{"compound": "C₈H₆CrO₄", "space_group": "#2", "method": "r2SCAN+rVV10", "closest H–C contact distance [Å]": 1.08, "closest C–O contact distance [Å]": 1.15, "closest Cr–C contact distance [Å]": 1.83}
{"compound": "Rh₈V", "space_group": "#139", "method": "r2SCAN meta-GGA", "electric field gradient Vzz at V [×10²¹ V/m²]": -0.33, "asymmetry parameter η of the V EFG tensor": 0.00, "unsigned quadrupole coupling constant (QCC) of V [MHz]": 0.417, "highest V NQR frequency [MHz]": 0.089}
{"compound": "ReSr₃O₆", "space_group": "#14", "method": "r2SCAN meta-GGA", "mean atoms-in-molecules (AIM) charge on Sr [e]": 1.61, "mean atoms-in-molecules (AIM) charge on Re [e]": 2.86, "mean atoms-in-molecules (AIM) charge on O [e]": -1.28}
{"compound": "Cs4NiAs2", "space_group": "R-3m", "method": "r2SCAN+rVV10 shifted to the HSE06 gap", "index of refraction at 589 nm for light polarized perpendicular to the c-axis": 2.11, "refractive index nc at 589 nm": 4.89}
{"compound": "VFeMgO₄", "space_group": "#76", "method": "r2SCAN+U", "closest Mg–O contact distance [Å]": 1.96, "closest V–O contact distance [Å]": 1.99, "closest Fe–O contact distance [Å]": 2.00}
{"compound": "Th₃PN₃", "space_group": "#148", "method": "r2SCAN meta-GGA", "mean atoms-in-molecules (AIM) charge on Th [e]": 2.33, "mean atoms-in-molecules (AIM) charge on P [e]": -1.72, "mean atoms-in-molecules (AIM) charge on N [e]": -1.76}
{"compound": "BaTb2NiO5", "space_group": "Immm", "method": "r2SCAN+U", "CBM effective mass [m₀]": 0.79}
{"compound": "BiGaRh₂Nb₂", "space_group": "#122", "method": "r2SCAN meta-GGA", "closest Nb–Rh contact distance [Å]": 2.55, "closest Rh–Ga contact distance [Å]": 2.60, "closest Rh–Bi contact distance [Å]": 2.70}